Calculated properties

With PBEsol on HSE06 geometries, we obtain for the Y–H complex (Y_Zr–H_i) in monoclinic zirconia (P21/c, no. 14) (charge +1, spin 1/2, about C1 symmetry, nucleus: Zr with 7 O at 2.06 to 2.31 Å, 2.13 Å from the atom with the most spin) (remark: a lower, rearranged state exists; the isotropic part is numerically unsure by about 3 MHz; the isotropic part lacks core polarization) an isotropic ⁹¹Zr hyperfine coupling a of 5.74 MHz.

With DD-PBE0 on HSE06 geometries, we obtain for the Zr–K complex (Zr_Si–K_i) in alpha-quartz silica (P3221, no. 154) (charge 0, spin 1/2, about C1 symmetry, nucleus: Zr with 4 O at 1.98 to 2.03 Å, part of the defect and with the most spin) (remark: hardly checked against measurements for such a metal; this charge is never the stable one; much of the isotropic part may be the PAW potential's error; the isotropic part is numerically unsure by about 3 MHz; the orbital term is left out, and may be large; the isotropic part lacks core polarization) an isotropic ⁹¹Zr hyperfine coupling a of -307 MHz.

With r2SCAN on HSE06 geometries, we obtain for the Y–Y complex (Y_Zr–Y_Zr) in zircon (ZrSiO4) (charge -1, spin 1/2, about Cs symmetry, nucleus: Zr with 8 O at 2.12 to 2.30 Å, 4.1 Å from the atom with the most spin) (remark: the isotropic part is numerically unsure by about 3 MHz; the isotropic part lacks core polarization; in a test radical the isotropic part was over 25% off the all-electron value) an isotropic ⁹¹Zr hyperfine coupling a of 1.48 MHz.

With HSE, we obtain for Ta at the Hf position (Ta_Hf) in ordered Hf0.5Zr0.5O2 (Pc, no. 7) (polar orthorhombic phase, Hf and Zr in alternate (001) planes, charge 0, spin 1/2, about C1 symmetry, nucleus: Zr with 7 O at 2.04 to 2.26 Å, 3.92 Å from the atom with the most spin) (remark: hardly checked against measurements for such a metal; the isotropic part is numerically unsure by about 3 MHz; the isotropic part lacks core polarization) an isotropic ⁹¹Zr hyperfine coupling a of -3.93 MHz.